[M06] cubic YAlF6 in Fm-3m: calculated band gap = 8.88 eV